Calculated properties

InLa5Se4 in I4/m by PET-OMat-S (machine-learned potential) -> B0 56 GPa
ZnAg2Si2 in C2/m by vdW-DF2 (remark: doubtful: this method may have relaxed the cell to another structure than the given one) -> B0 42 GPa
1T-NbSe2 in P-3m1 by HSE06+D3(BJ) -> B0 61 GPa [measured: NbSe2 (P63/mmc): bulk modulus 41 GPa]
GaCd5Mn2 in Pbam by DFT-PBEsol -> B0 79 GPa
ZnPbSe2 in Pmc2_1 by MACE-MPA-0 (machine-learned potential) (remark: doubtful: the cell is unstable against strain in DFT) -> B0 21 GPa
Cd6SnS3Se4 in R3m by PET-OMAD-S (machine-learned potential) -> B0 69 GPa
TiBa3O5 in P-43m by DFT-HSE06 -> B0 74 GPa
ordered PtSi0.5Sn0.5 in Fdd2 by DFT-PBEsol -> B0 162 GPa